* polar orthorhombic ZrO2 (space group 29) with cation-site Gd at 6.25% and compensating O vacancies on 1.56% of the O sublattice, (111) layer under equibiaxial strain of +1%, one Zr30Gd2O63 special quasi-random cell, domain-wall-free switching with interchange of spacer and polar sublayers: DFT-LDA (remark: not checked against measurements) polarisation switching barrier 13.1 meV per formula unit, reaction energy of polarization switching, E_final − E_initial, without dopant rearrangement 3.9 meV per formula unit, P_s = ΔP/2 along the c axis 46.4 μC/cm²
* the gas-phase dissociative electron attachment e⁻ + Pt(MeCp)Me → PtMe + MeCp⁻: r²SCAN-D4//ωB97X-D3(BJ) (remark: not checked against measurements; a ground state's spin is unsure) E_th (thermochemical, 0 K) 1.08 eV
* gaseous HfBr3, name: hafnium tribromide: B2GP-PLYP-D3(BJ)//ωB97X-D3(BJ) (remark: not checked against measurements) vertical ionization energy 7.73 eV, adiabatic IE 7.51 eV, vertical electron affinity 1.33 eV, AEA 1.36 eV, negative-ion vertical detachment energy 1.45 eV
* monoclinic hafnium(IV) oxide, C substituting for O, 4-fold Hf-coordinated O site, mean distance 2.20 Å, total magnetic moment 1 μB for q = +1 and 0 μB for q = 0, metastable configuration for q = +1: DD-r²SCAN (remark: one charge is never the lowest (negative U); the host also self-traps holes; such barriers missed their lab check, and real ones can be far lower) classical h⁺ capture barrier (CCD curve crossing, q_initial = 0) 1.00 eV, Marcus activation energy for hole capture by the defect in charge state 0 0.89 eV
* reaction HMe-amd* → Me-amd* + H* on Ni(111), HMe-amd: N,N'-dimethylacetamidine, Me-amd: N,N'-dimethylacetamidinate: RPBE//rev-vdW-DF2 (remark: the reactant is unbound in this method, so this means little) forward activation barrier from the adsorbed reactant 0.27 eV
* c-diindium trioxide, P substituting for O, μ_tot(q = +2) = 1 μB, μ_tot(q = +1) = 0 μB: HSE06 hybrid DFT (remark: it has rearranged away from the named sites; one charge is never the lowest (negative U); such barriers missed their lab check, and real ones can be far lower) classical electron capture barrier at charge +2 from the configuration coordinate diagram 0.01 eV, Marcus activation energy for electron capture by the defect in charge state +2 0.02 eV
* inward migration of oxygen at the Al/Sc-terminated (111) surface of Al3Sc, adsorbed oxygen at 4.6 atoms per nm² (4 per cell), only the most loosely bound atom below the surface, moving from its most favorable site at most 2.15 Å deep to the most favorable one between 2.15 and 4.3 Å deep: r²SCAN+rVV10 + harmonic transition-state theory on rescaled rev-vdW-DF2 geometries and vibrations (remark: not checked against measurements; a lower route may have been missed) lg(k/s⁻¹) at 200 °C -0.1, lg(k/s⁻¹) at 300 °C 2.2, lg(k/s⁻¹) at 400 °C 3.8
* bare Cu(111) slab, N atom (in C6H16NSi; bonded to 2 C and Si) of reacted SiH3(NiPr2) (split into C6H16NSi (on Cu) and H (on Cu)), surface coverage 1.14 nm⁻²: r²SCAN+rVV10 (remark: other products may be lower) shortest N–C bond length 1.46 angstrom, length of the longest nitrogen–carbon bond 1.47 angstrom, d_N-Si 1.72 angstrom, vertical offset Δz from the highest non-H atom of the pre-adsorption surface 3.3 angstrom
* CH3CH2CH2CH3 adsorbate on the Al/Rh-terminated RhAl(110) facet: rev-vdW-DF2 C–C bond length in the adsorbate 1.52 angstrom
* P substituting for Co at the coincidence interface of Si-terminated CoSi2(111) with β-Si3N4(0001), one impurity atom per 0.49 nm², near-coincidence match of 4:1 surface cells, in-plane rotation 0°, misfit accommodated by straining Si3N4 -1.2% and -1.2%: RPBE (remark: not checked against measurements; an idealized interface, with no sites tried inside the Si3N4) ΔE_seg for the lowest-energy segregation site, bulk CoSi2 substitutional reference (negative = attractive) -0.66 eV
* gaseous Mg(iPr)Cl, name: chloro(isopropyl)magnesium: ωB97M-V//ωB97X-D3(BJ) proportion of C 2p character in the vertically ionised molecular orbital 64 %, proportion of H 1s character in the vertically ionised molecular orbital 16 %, proportion of Mg 3s character in the vertically ionised molecular orbital 10 %, proportion of Cl 3p character in the vertically ionised molecular orbital 5 %, RMS radius of the orbital vacated by vertical ionization 1.8 angstrom
* the gas-phase reaction SnMe3Br → SnMe3 + Br: CCSD(T)//PBE0-D3(BJ) bond dissociation enthalpy at 298 K 360.9 kJ/mol
* gaseous Nb(NtBu)(OH), name: (tert-butylimido)(hydroxo)niobium: ωB97M-V//ωB97X-D3(BJ) (remark: a ground state's spin is unsure) change in cation energy upon geometry optimization from the neutral structure -0.29 eV, energy of the relaxed anion relative to the anion at the neutral geometry -0.09 eV
* gas-phase reaction HCl + cyclo[OSiH2OSiH2] → HOSiH2OSiH2Cl, second reactant: a molecular model of a siloxane ring of two Si; surface modeled: silica: transition-state theory with Eckart tunneling on r²SCAN-D4//ωB97X-D3(BJ) (remark: not checked against measurements; part of the path wasn't followed, so the barrier may be higher) log10 k at 100 °C (high-pressure limit, k in cm³ molecule⁻¹ s⁻¹) -16.6, log10 k at 200 °C (high-pressure limit, k in cm³ molecule⁻¹ s⁻¹) -15.7, log10 k at 300 °C (high-pressure limit, k in cm³ molecule⁻¹ s⁻¹) -15.1, log10 k at 400 °C (high-pressure limit, k in cm³ molecule⁻¹ s⁻¹) -14.7
* the aqueous cleavage of the Si-O bond of Si(OCH2CH3)3-OCH2CH3 by water, 3 further explicit waters, in pure water, associative path: ωB97M-V/SMD//B3LYP-D4 (remark: this method missed its lab check) ΔE_elec of the reactant complex vs. separated reactants -42.3 kJ/mol, E_elec rel. to isolated reactants (TS1, Si-O formation, 3 × H transfer) 42.7 kJ/mol, electronic energy change from the separated reactants to the first intermediate (adduct) -7.7 kJ/mol, E_el(TS2, 2 H transfers) − E_el(separated reactants) 38.1 kJ/mol, relative electronic energy of the second intermediate (adduct, separated reactants set to zero) 32.3 kJ/mol, electronic energy of the third transition state relative to the separated reactants (Si-O breaks and 2 H transfers) 39.0 kJ/mol
* gas-phase reaction Os(CO)3 → Os(CO)2 + CO: ωB97M(2)//PBE0-D3(BJ) (remark: this method missed its lab check; spin-orbit coupling is treated only roughly; a ground state's spin is unsure) bond dissociation enthalpy at 298 K 211.3 kJ/mol
* gas-phase dissociative ionization e⁻ + AlMe(vinyl) → AlMe + C2H3⁺ + 2 e⁻: ωB97M-V//ωB97X-D3(BJ) (remark: not checked against measurements) E_th (thermochemical, 0 K) 10.57 eV
* zinc-blende gallium monophosphide (F-43m), O substituting for P, 1×10²⁰ cm⁻³ of defects in the +1 charge state, neglecting phonon-carrier scattering: r²SCAN + T-matrix and Boltzmann transport (remark: this method missed its lab check on dopants that give free carriers; the defect's scattering is probably a little low) lattice thermal conductivity κ_L at room temperature for a boundary mean free path of 20 nm 6.42 W m-1 K-1, lattice thermal conductivity κ_L at room temperature for a boundary mean free path of 100 nm 13.2 W m-1 K-1, lattice thermal conductivity κ_L at room temperature for a boundary mean free path of 1000 nm 21.2 W m-1 K-1
* polar dissociation of an isolated RuCl2 molecule to RuCl⁺ and Cl⁻ by electron impact: B2GP-PLYP-D3(BJ)//ωB97X-D3(BJ) (remark: not checked against measurements) E_th (thermochemical, 0 K) 8.58 eV
* pair of neutral Re and Pb atoms in vacuum, lowest-energy state found, μ > 0 for Pb(δ+) polarity: scalar-relativistic r²SCAN dipole at 0.45 Å internuclear separation -0.84 D, dipole at 0.5 Å internuclear separation 0.14 D, dipole at 0.6 Å internuclear separation -1.66 D, dipole at 0.7 Å internuclear separation -1.40 D, dipole at 0.8 Å internuclear separation -1.10 D, dipole at 0.9 Å internuclear separation -1.28 D
* pair of neutral F and Na atoms in vacuum, lowest-lying state found, central collision (b = 0), energy in the centre-of-mass frame: scalar-relativistic CCSD(T) (remark: not checked against measurements) r_min at 1000 eV 0.3061 angstrom, r_min at 3000 eV 0.1751 angstrom
* Li/Ga co-substituted wurtzite ZnO with cation-site fractions of 25% Li and 25% Ga, stress-free, Zn24Li12Ga12O48 SQS supercell, one configuration: r²SCAN+rVV10 (remark: not checked against measurements) cell parameter a 3.186 angstrom, lattice constant c 5.098 angstrom
* one Cu atom on defect-free freestanding single-layer 1H-MoTe2: rev-vdW-DF2 on r²SCAN+rVV10 geometries (remark: the same calculation in r2SCAN+rVV10 missed its lab check) E_sheet + E_free atom − E_sheet+atom at the most stable site 1.58 eV, transition-state energy for penetration relative to the free atom -0.64 eV
* otherwise Br-covered Si(001)-2×1, reaction SiH3CH3(g) → SiH2CH3* + H* (dissociative adsorption) at the two atoms of one dimer (bare Si and bare Si), 2.36 nm² cell: r²SCAN+rVV10 Si-Si internuclear distance across the new bond in the optimized product structure 2.37 angstrom, H-Si bond length of the newly formed bond in the product 1.49 angstrom